DFT results

Within HSE06, half-Heusler SnInLi (remark: without spin-orbit coupling) is found to have a calculated band gap of 0.12 eV.

orthorhombic AuCdCsS2 in Cmme, #67 was studied in HSE06, where its calculated band gap equals 3.13 eV. In experiments on AuCdCsS2 (orthorhombic), the band gap is 3.06 eV.

Within r²SCAN, monoclinic W32C15O in C2, #5 (spin-unpolarized) is found to have a calculated band gap of 0.00 eV.

Within r²SCAN+rVV10, LiH5C3O4 in P21/c is found to have a calculated band gap of 5.51 eV.

tetragonal ordered CaHg0.5Zn0.5Te2 in I-42m, #121 was studied in HSE06, where its calculated band gap equals 1.75 eV.

Within HSE06, CoScTe in F-43m is found to have a calculated band gap of 1.30 eV.

Within HSE06, tetragonal CrAl6Ca4O16 in I-4, #82 is found to have a calculated band gap of 4.42 eV.

LuZnFeO4 in P21/m was studied in HSE06, where its calculated band gap equals 3.85 eV.

Within DD-r²SCANH with spin-orbit coupling, Cu2BeSiSe4 in I-42m is found to have a calculated band gap of 1.73 eV.

Within r²SCAN+rVV10, CsGeTaS5 in P-1 is found to have a calculated band gap of 1.22 eV. In the lab, CsGeTaS5 (triclinic) shows a band gap of 1.99 eV.

orthorhombic BaGe2O5 in Cmce, #64 was studied in HSE06, where its calculated band gap equals 3.98 eV.

Al15Si8SbSe8 in C2 was studied in r²SCANh, where its calculated band gap equals 1.43 eV.

Within HSE06, Tl3WO7 in Cmcm is found to have a calculated band gap of 0.00 eV.

Within HSE06, double perovskite Ba2NaIO6 is found to have a calculated band gap of 4.48 eV.

Lu16Bi15MoO48 in R3 was studied in HSE06, where its calculated band gap equals 2.88 eV.

orthorhombic Rh2W in Pnma, #62 was studied in r²SCAN, where its calculated band gap equals 0.00 eV.

Within HSE06, WO2F2 in Pmc21 is found to have a calculated band gap of 3.80 eV.

Within HSE06+D3, tetragonal ordered InSb0.5P0.5 in I-42d, #122 is found to have a calculated band gap of 0.99 eV.

Within HSE06, tetragonal Ga2BeS4 in I-42m, #121 is found to have a calculated band gap of 3.43 eV.

monoclinic PdCuRbSe5 in P2_1/m, #11 was studied in HSE06, where its calculated band gap equals 1.77 eV.

Within HSE06, L-Mg2NF is found to have a calculated band gap of 3.61 eV.

Within GW (G0W0@HSE06), tetragonal SnIn2Te in I-42d, #122 (start: HSE06) is found to have a calculated band gap of 0.35 eV.

Within DD-RSH-CAM with spin-orbit coupling, tetragonal BeCd4S5 in I-4, #82 is found to have a calculated band gap of 3.15 eV.

Within GW (G0W0@r²SCAN), InSbTe in Pnma (start: r²SCAN) is found to have a calculated band gap of 1.16 eV.

Within HSE06, β-MoSi2 in P6_222, #180 is found to have a calculated band gap of 0.53 eV.

Within r²SCAN, Cu12(CO4)(PO4)3 in P3m1 is found to have a calculated band gap of 0.00 eV.

rhombohedral ZrNI in R-3m, #166 was studied in HSE06, where its calculated band gap equals 1.45 eV.

Within r²SCAN, CsLaP2S6 in P21/c is found to have a calculated band gap of 3.16 eV.

Within r²SCANh, triclinic Zn8Ti6GeOsN16 in P1, #1 (spin-unpolarized) is found to have a calculated band gap of 1.24 eV.

Within HSE06, tetragonal BeZnSe2 in I-42d, #122 is found to have a calculated band gap of 3.61 eV.

Within HSE06, triclinic Ir7AuN16 in P1, #1 is found to have a calculated band gap of 0.00 eV.

tetragonal ordered Hg0.8Cd0.2Te0.2Se0.8 in I-4m2, #119 was studied in HSE06, where its calculated band gap equals 0.00 eV.